With r2SCAN+rVV10, we obtain for orthorhombic Sr3AlBi3 [Cmce] an elastic stiffness C11 of 62.5 GPa, an elastic stiffness C12 of 20.5 GPa, an elastic stiffness C13 of 16.4 GPa, an elastic stiffness C22 of 62.3 GPa, an elastic stiffness C23 of 21.1 GPa and an elastic stiffness C33 of 71.4 GPa.
Calculations on the 119Sn Mössbauer spectrum of SrIr2GaSn [P4/nmm] with r²SCAN yield a tin isomer shift referenced to SnO2 or CaSnO3 of 1.52 mm/s, a quadrupole splitting (QS) at the Sn site of 0.41 mm/s, a Vzz at the Sn nucleus of -4.94 ×10²¹ V/m² and an asymmetry parameter of the electric field gradient at Sn of 0.00.
With r2SCAN+rVV10, we obtain for orthorhombic CaY2Se4 [Imma] a splitting of the top two valence bands of 0.02 eV.
With r2SCAN+U+rVV10, we obtain for Co5CrO12 [P-1] a Néel temperature of 66 K, a MFA critical temperature Tc of 160 K, an asymptotic Curie temperature of 26 K, a spin wave (SW) bandwidth WSW of 104 meV and a maximum magnon velocity v_max of 15 km s⁻¹.
Calculations on Mg4Ir7Si6 [Im-3m] with r²SCAN yield a bare Drude plasma energy of 2.76 eV, a lowest plasmon excitation energy of 21.51 eV, a percentage of solar radiation absorbed by an opaque slab of 55 %, a visible transmittance T_vis at a film thickness of 10 nm of 32 % and an average interband ε₂ between 800 and 2500 nm of 20.
With r²SCAN, we obtain for monoclinic Ba3Sr2Ca7 [P2/m] an enthalpy of formation of 0.08 eV atom⁻¹.
With r2SCAN+rVV10, we obtain for triclinic PdSBr2 [P-1] an avg. Bader vol. (Pd) of 17.9 Å3, an avg. Bader vol. (S) of 19.9 Å3 and an avg. Bader vol. (Br) of 30.8 Å3.
With r2SCAN+rVV10, we obtain for orthorhombic Tl2MgCl3F [Immm] a Vzz at the F nucleus of 6.34 ×10²¹ V/m² and an asymmetry parameter of the electric field gradient at F of 0.12.
Calculations on LaAg2Al4 [Cmmm] with r²SCAN yield a Fermi-level DOS projected onto La 5d orbitals (per eV per La atom) of 0.85, a Fermi-level DOS projected onto La 4f orbitals (per eV per La atom) of 0.11, a Fermi-level DOS projected onto Ag 4d orbitals (per eV per Ag atom) of 0.067 and a Fermi-level DOS projected onto Al 3p orbitals (per eV per Al atom) of 0.33.
With r2SCAN+U, we obtain for triclinic Mn3OF5 [P-1] a total magnetic moment per atom of 0.44 μB/atom.
With r²SCAN, we obtain for orthorhombic TlZnInF6 [Imma] an avg. Bader vol. (Tl) of 33.9 Å3, an avg. Bader vol. (Zn) of 8.4 Å3, an avg. Bader vol. (In) of 11.2 Å3 and an avg. Bader vol. (F) of 15.4 Å3.
With r²SCAN, we obtain for monoclinic Pt3In2Sn2 [C2/m] (remark: metallic, and in good metals electrons carry most of the heat) a B/G ratio of 3.26, a P-wave velocity VP of 3.70 km s⁻¹, a speed of sound (transverse waves) of 1.73 km s⁻¹, an average sound velocity of 1.95 km s⁻¹, a TD of 211 K and a κph,min of 0.53 W/(m K).
With r2SCAN+rVV10 shifted to the HSE06 gap, we obtain for triclinic C10H13N3O [P-1] a principal index of refraction at λ = 589 nm with vibration direction 37° from c of 1.55, a n (λ = 589 nm, E at 26° to b) of 1.73 and a refractive index at 589 nm in a direction 35° from the a axis of 1.93.
Calculations on Cs3CeSc2S6 [C2/m] with r2SCAN+rVV10 shifted to the HSE06 gap yield a RI (long-wavelength limit) of 2.09, an optical dielectric constant of 4.37, a RI at 589 nm of 2.16, a birefringence in the long-wavelength limit of 0.065, a birefringence at 589 nm of 0.081 and a direct-transition absorption onset at α = 1 × 10⁴ cm⁻¹ of 2.59 eV.
With r2SCAN shifted to the HSE06 gap, we obtain for Rb3MgHg2F9 [P-3m1] a direct-transition absorption onset at α = 1 × 10⁴ cm⁻¹ of 4.14 eV, a calculated absorption threshold measured from the band-gap energy of 0.31 eV, a direct-transition absorption onset at α = 10 × 10⁴ cm⁻¹ of 5.85 eV, a direct contribution to the absorption coefficient at 589 nm of 0.00 per μm and an ideal solar cell efficiency η (thickness L = 0.5 μm, direct absorption) of 0.0 %.
With r²SCAN, we obtain for YScNiRu [P4mm] a DOS at the Fermi level of 0.36 per eV per atom.
With r2SCAN+rVV10, we obtain for orthorhombic CsRbPdSe2 [Imm2] a calculated bandgap of 1.08 eV.
Calculations on monoclinic Cu4MnSi2S7 [C2] with r²SCAN yield an elastic stiffness C44 of 45.7 GPa, an elastic stiffness C55 of 29.4 GPa, an elastic stiffness C66 of 48.1 GPa, an elastic stiffness C15 of -13.0 GPa, an elastic stiffness C25 of -3.3 GPa and an elastic stiffness C35 of 9.6 GPa.
With r²SCAN, we obtain for rhombohedral Sr2CaPd6PtB2 [R-3m] an elastic stiffness C11 of 193 GPa, an elastic stiffness C12 of 85.1 GPa, an elastic stiffness C13 of 60.7 GPa, an elastic stiffness C33 of 196 GPa, an elastic stiffness C44 of 36.0 GPa and an elastic stiffness C14 of 7.0 GPa.
Calculations on cubic NaSrPd4 [F-43m] with r²SCAN yield a DOS at the Fermi level of 0.42 per eV per atom.
With HSE06, we obtain for Tl4S3 [P21/c] a calculated min. direct gap of 1.37 eV, a calculated SOC-corrected band gap of 1.28 eV and a calculated direct band gap with SOC of 1.29 eV.
Calculations on Ag2Mn2GeS6 [C2/m] with r²SCAN yield a per-atom electron population of the occupied Ge(4p) states of 2.2, a per-atom electron population of the occupied S(3p) states of 4.7 and a centroid of the occupied S 3p PDOS (E_VBM = 0) of -3.32 eV.
Calculations on monoclinic RbMgScTe3 [P21/m] with r2SCAN+rVV10 yield a per-atom electron population of the occupied Te(5p) states of 5.0 and a centroid of the occupied Te 5p PDOS (E_VBM = 0) of -1.93 eV.
With r²SCAN, we obtain for tetragonal CaYIn2 [P4/mmm] a distance between the nearest calcium and indium atoms of 3.28 Å and a distance between the nearest yttrium and indium atoms of 3.28 Å.